Simulation summary

Q: What does r2SCAN+U give for AuV2O6 (space group P-1)?
A: The constant-volume specific heat capacity at 298 K is 0.420 J/g·K.

Task: estimate the r²SCAN result for F2LiRb (space group C2/c, #15).
Answer: constant-volume specific heat capacity at 298 K 0.653 J/g·K

Task: estimate the r2SCAN+U result for Ca2Cr3O8 (space group P-1, #2).
Answer: constant-volume specific heat capacity at 298 K 0.659 J/g·K

Task: estimate the r²SCAN result for GdKO3Pd (space group C2/m, #12).
Answer: constant-volume specific heat capacity at 298 K 0.361 J/g·K

Task: estimate the r²SCAN result for Ba3Ta6Si4O26 (space group P-62m).
Answer: constant-volume specific heat capacity at 298 K 0.347 J/g·K

Task: estimate the r²SCAN result for S4Sc2Zn thiospinel.
Answer: constant-volume specific heat capacity at 298 K 0.554 J/g·K

Task: estimate the r2SCAN+rVV10 result for Se3Zr (space group P21/m, #11).
Answer: constant-volume specific heat capacity at 298 K 0.288 J/g·K

Q: What does r²SCAN give for Ca4BiAsO (space group I4mm)?
A: The constant-volume specific heat capacity at 298 K is 0.352 J/g·K.